Simulation summary

r2SCAN predicts that TaPt₂Al₅ (I4/mmm, tetragonal) has an incompressibility of 149 GPa.